PBEsol+D3 run on Ag2GeMgTe4 (P1, triclinic) (remark: doubtful: it includes the strain energy of another functional's geometry) finished: heat of formation = -0.2 eV/atom
r2SCAN+SOC run on CaYLi2Ga2 (P-3m1) (remark: doubtful: it includes the strain energy of another functional's geometry) finished: heat of formation = -0.4 eV/atom